When CuPbAlAs2 [Pmmm] is calculated with SevenNet-l3i5 (machine-learned potential) (remark: without LO-TO splitting), the highest Γ-point phonon frequency is 262 cm⁻¹.